Simulation summary

- ZrCu2Ba2S5 [C2/m]: r2SCAN meta-GGA EFG tensor eigenvalue Vzz for Ba -8.44 ×10²¹ V/m², Ba-site field-gradient asymmetry parameter 0.46, absolute value of the nuclear quadrupole coupling constant of barium 48.2 MHz, highest Ba NQR frequency 24.9 MHz, EFG tensor eigenvalue Vzz for Cu 1.96 ×10²¹ V/m², Cu-site field-gradient asymmetry parameter 0.23
- SnNa2Br5 [Cmcm]: r2SCAN+rVV10 EFG tensor eigenvalue Vzz for Na -0.49 ×10²¹ V/m², Na-site field-gradient asymmetry parameter 0.95, absolute value of the nuclear quadrupole coupling constant of sodium 1.23 MHz, highest Na NQR frequency 0.702 MHz, EFG tensor eigenvalue Vzz for Sn 10.8 ×10²¹ V/m², Sn-site field-gradient asymmetry parameter 0.02
- C14H14O3P2S [P-1]: r2SCAN+rVV10 EFG tensor eigenvalue Vzz for S -28.2 ×10²¹ V/m², S-site field-gradient asymmetry parameter 0.58, absolute value of the nuclear quadrupole coupling constant of sulfur 47.3 MHz, highest S NQR frequency 24.9 MHz
- Ni2RhPt3 [Cmmm]: r2SCAN meta-GGA EFG tensor eigenvalue Vzz for Rh -1.58 ×10²¹ V/m², Rh-site field-gradient asymmetry parameter 0.43
- BiLa6As2Te3 [C2/m]: r2SCAN+rVV10 EFG tensor eigenvalue Vzz for Bi 5.25 ×10²¹ V/m², Bi-site field-gradient asymmetry parameter 0.03, absolute value of the nuclear quadrupole coupling constant of bismuth 53.6 MHz, highest Bi NQR frequency 8.93 MHz, EFG tensor eigenvalue Vzz for As 0.97 ×10²¹ V/m², As-site field-gradient asymmetry parameter 0.82
- Bi4Sc3Sr2 [P21/c]: r2SCAN+rVV10 EFG tensor eigenvalue Vzz for Sr -2.77 ×10²¹ V/m², Sr-site field-gradient asymmetry parameter 0.50, absolute value of the nuclear quadrupole coupling constant of strontium 20.5 MHz, highest Sr NQR frequency 3.34 MHz
- CdTl3Na3Cl8 [R-3m]: r2SCAN+rVV10 EFG tensor eigenvalue Vzz for Na 0.25 ×10²¹ V/m², Na-site field-gradient asymmetry parameter 0.07, absolute value of the nuclear quadrupole coupling constant of sodium 0.618 MHz, highest Na NQR frequency 0.309 MHz, EFG tensor eigenvalue Vzz for Tl -8.64 ×10²¹ V/m², Tl-site field-gradient asymmetry parameter 0.26
- CrGaTe3 [P21/m]: r2SCAN+rVV10 EFG tensor eigenvalue Vzz for Ga 6.25 ×10²¹ V/m², Ga-site field-gradient asymmetry parameter 0.69, absolute value of the nuclear quadrupole coupling constant of gallium 25.9 MHz, highest Ga NQR frequency 13.9 MHz, EFG tensor eigenvalue Vzz for Cr 2.75 ×10²¹ V/m², Cr-site field-gradient asymmetry parameter 0.40
- C14H9Cl2N [P-1]: r2SCAN+rVV10 EFG tensor eigenvalue Vzz for N -9.32 ×10²¹ V/m², N-site field-gradient asymmetry parameter 0.09, absolute value of the nuclear quadrupole coupling constant of nitrogen 4.61 MHz, highest N NQR frequency 3.56 MHz
- Cs3Ga4Al5 [I-4m2]: r2SCAN meta-GGA EFG tensor eigenvalue Vzz for Ga 9.72 ×10²¹ V/m², Ga-site field-gradient asymmetry parameter 0.45, absolute value of the nuclear quadrupole coupling constant of gallium 40.2 MHz, highest Ga NQR frequency 20.8 MHz
- CaYMn2O6 [Pmn21]: r2SCAN+U EFG tensor eigenvalue Vzz for Mn -0.42 ×10²¹ V/m², Mn-site field-gradient asymmetry parameter 0.91, absolute value of the nuclear quadrupole coupling constant of manganese 3.38 MHz, highest Mn NQR frequency 0.908 MHz
- FeMo2Ta3 [P4/mmm]: r2SCAN meta-GGA EFG tensor eigenvalue Vzz for Mo 2.23 ×10²¹ V/m², Mo-site field-gradient asymmetry parameter 0.00, absolute value of the nuclear quadrupole coupling constant of molybdenum 1.19 MHz, highest Mo NQR frequency 0.356 MHz, EFG tensor eigenvalue Vzz for Fe -2.30 ×10²¹ V/m², Fe-site field-gradient asymmetry parameter 0.00
- YSeF [P63/mmc]: r2SCAN meta-GGA EFG tensor eigenvalue Vzz for Se 3.76 ×10²¹ V/m², Se-site field-gradient asymmetry parameter 0.00
- ScNiRhIr [Pmmm]: r2SCAN meta-GGA EFG tensor eigenvalue Vzz for Sc 1.10 ×10²¹ V/m², Sc-site field-gradient asymmetry parameter 0.34, absolute value of the nuclear quadrupole coupling constant of scandium 5.83 MHz, highest Sc NQR frequency 1.23 MHz, EFG tensor eigenvalue Vzz for Ni 0.84 ×10²¹ V/m², Ni-site field-gradient asymmetry parameter 0.50
- Pd2TiSr [P4/mmm]: r2SCAN meta-GGA EFG tensor eigenvalue Vzz for Sr -12.6 ×10²¹ V/m², Sr-site field-gradient asymmetry parameter 0.00, absolute value of the nuclear quadrupole coupling constant of strontium 92.6 MHz, highest Sr NQR frequency 15.4 MHz, EFG tensor eigenvalue Vzz for Ti 2.29 ×10²¹ V/m², Ti-site field-gradient asymmetry parameter 0.00
- Li2AgPO4 [I-42m]: r2SCAN meta-GGA EFG tensor eigenvalue Vzz for P -0.38 ×10²¹ V/m², P-site field-gradient asymmetry parameter 0.00, EFG tensor eigenvalue Vzz for O 8.21 ×10²¹ V/m², O-site field-gradient asymmetry parameter 0.17, absolute value of the nuclear quadrupole coupling constant of oxygen 5.08 MHz, highest O NQR frequency 1.51 MHz
- ReV4 [R-3m]: r2SCAN meta-GGA EFG tensor eigenvalue Vzz for Re -3.29 ×10²¹ V/m², Re-site field-gradient asymmetry parameter 0.00, absolute value of the nuclear quadrupole coupling constant of rhenium 154 MHz, highest Re NQR frequency 46.3 MHz
- ordered Sr0.5Ca0.5Sn3 [P4/mmm]: r2SCAN meta-GGA EFG tensor eigenvalue Vzz for Sr 0.61 ×10²¹ V/m², Sr-site field-gradient asymmetry parameter 0.00, absolute value of the nuclear quadrupole coupling constant of strontium 4.49 MHz, highest Sr NQR frequency 0.749 MHz, EFG tensor eigenvalue Vzz for Ca -0.29 ×10²¹ V/m², Ca-site field-gradient asymmetry parameter 0.00
- Fe6Co2CaSr7O24 [Amm2]: r2SCAN+U EFG tensor eigenvalue Vzz for Ca 0.28 ×10²¹ V/m², Ca-site field-gradient asymmetry parameter 0.40, absolute value of the nuclear quadrupole coupling constant of calcium 0.271 MHz, highest Ca NQR frequency 0.057 MHz, EFG tensor eigenvalue Vzz for Co 19.2 ×10²¹ V/m², Co-site field-gradient asymmetry parameter 0.03
- Co5VMg2B2 [P4/mbm]: r2SCAN meta-GGA EFG tensor eigenvalue Vzz for Mg -0.35 ×10²¹ V/m², Mg-site field-gradient asymmetry parameter 0.28, absolute value of the nuclear quadrupole coupling constant of magnesium 1.70 MHz, highest Mg NQR frequency 0.503 MHz, EFG tensor eigenvalue Vzz for V -2.96 ×10²¹ V/m², V-site field-gradient asymmetry parameter 0.06
- GaInMg2Sr [I4mm]: r2SCAN meta-GGA EFG tensor eigenvalue Vzz for Sr 2.97 ×10²¹ V/m², Sr-site field-gradient asymmetry parameter 0.00, absolute value of the nuclear quadrupole coupling constant of strontium 21.9 MHz, highest Sr NQR frequency 3.65 MHz, EFG tensor eigenvalue Vzz for Mg 0.47 ×10²¹ V/m², Mg-site field-gradient asymmetry parameter 0.26
- VPaCd2O6 [R3]: r2SCAN meta-GGA EFG tensor eigenvalue Vzz for V 8.02 ×10²¹ V/m², V-site field-gradient asymmetry parameter 0.00, absolute value of the nuclear quadrupole coupling constant of vanadium 10.1 MHz, highest V NQR frequency 2.16 MHz
- W2AcLiO8 [P-1]: r2SCAN meta-GGA EFG tensor eigenvalue Vzz for Li -0.22 ×10²¹ V/m², Li-site field-gradient asymmetry parameter 0.76, absolute value of the nuclear quadrupole coupling constant of lithium 0.216 MHz, highest Li NQR frequency 0.118 MHz, EFG tensor eigenvalue Vzz for Ac 18.9 ×10²¹ V/m², Ac-site field-gradient asymmetry parameter 0.53
- C11H14Cl3NO3 [P21]: r2SCAN+rVV10 EFG tensor eigenvalue Vzz for N 2.64 ×10²¹ V/m², N-site field-gradient asymmetry parameter 0.32, absolute value of the nuclear quadrupole coupling constant of nitrogen 1.31 MHz, highest N NQR frequency 1.08 MHz